First-principles data

formula; symmetry; method; remark; highest zone-center phonon frequency [cm⁻¹]; measured
TaSnSe4; P2/m; LDA; without LO-TO splitting; 220; -
YNbO4; P21; SevenNet-0 (machine-learned potential); without LO-TO splitting; 733; YNbO4 (M fergusonite (monoclinic), C2/c): highest zone-centre phonon 832 cm⁻¹ (Raman-active modes only, Raman spectroscopy)
ordered In0.5Ga0.5S0.5Se0.5; R3m; PBE+D3; without LO-TO splitting; 302; -
Ga2Al3PAs4; I-4m2; PBEsol; without LO-TO splitting; 423; -
ordered AlP0.4As0.6; I-4m2; PET-MAD-S 1.6+D3(BJ) (machine-learned potential); without LO-TO splitting; 460; -
ordered Cd0.6Zn0.4S0.6Se0.4; R3m; PET-MAD-S 1.6+D3(BJ) (machine-learned potential); without LO-TO splitting; 333; -
ordered Hg0.5Zn0.5Se; P3m1; PBEsol; without LO-TO splitting; 208; -
WAlN2; P3m1; MACE-MPA-0 (machine-learned potential); without LO-TO splitting; 654; -
ordered BiSbSe0.5Te2.5; Pm; SevenNet-l3i5+D3(BJ) (machine-learned potential); without LO-TO splitting; 167; -
GaAlSe3; Cm; PET-MAD-S 1.6+D3(BJ) (machine-learned potential); without LO-TO splitting; 408; -
CuInF4; C2/m; PBEsol; without LO-TO splitting; 485; -
HfZrN2; P4/mmm; PET-OMAD-S (machine-learned potential); without LO-TO splitting; 525; -
ordered Mg0.5Cd0.25Zn0.25O; P3m1; MACE-MPA-0+D3(BJ) (machine-learned potential); without LO-TO splitting; 595; -
BaNi2PAs; I4mm; PET-OMat-S (machine-learned potential); without LO-TO splitting; 322; -
Co2CuAl; C2/c; MACE-MPA-0 (machine-learned potential); without LO-TO splitting; 370; -
ZnSnAs2; P3m1; PET-MAD-S 1.6 (machine-learned potential); without LO-TO splitting; 239; -
Hf2TiC3; P-3m1; PBEsol; without LO-TO splitting; 680; -
LaSi2TaO8; I-4m2; PBEsol; without LO-TO splitting; 1012; -
ordered In0.25Ga0.75As0.75Sb0.25; Cm; PBEsol; without LO-TO splitting; 259; -
CoAl3; R-3m; PET-OMat-S (machine-learned potential); without LO-TO splitting; 369; -
ordered MoSSe0.5Te0.5; Cm; PET-OMat-S+D3(BJ) (machine-learned potential); without LO-TO splitting; 432; -
IrPtGe2; Pmc21; PET-MAD-S 1.6 (machine-learned potential); without LO-TO splitting; 248; -
CoCu2; P-3m1; PET-OMat-S (machine-learned potential); without LO-TO splitting; 244; -
NiCu4; R-3m; MACE-MPA-0 (machine-learned potential); without LO-TO splitting; 247; -
Fe2CoPd; P4/mmm; SevenNet-l3i5 (machine-learned potential); "doubtful: it relaxed to a cell whose proportions differ from the given one's by over 8%; without LO-TO splitting"; 217; -
IrCoNiCu; Pmm2; PET-OMat-S (machine-learned potential); without LO-TO splitting; 252; -
RhPbBi; Ima2; PET-OMAD-S (machine-learned potential); without LO-TO splitting; 160; -
NbPt2Al3; Pmc21; MACE-MPA-0 (machine-learned potential); "doubtful: it relaxed to a cell whose proportions differ from the given one's by over 8%; without LO-TO splitting"; 321; -
Ti2N2O; Cmc21; SevenNet-0 (machine-learned potential); without LO-TO splitting; 726; -
RuCoAl2; P4/mmm; PBEsol; without LO-TO splitting; 387; -
SnSi2CGe2; Imm2; PET-OMat-S (machine-learned potential); without LO-TO splitting; 759; -
W2MoS5Se; Cm; PET-MAD-S 1.6+D3(BJ) (machine-learned potential); without LO-TO splitting; 424; -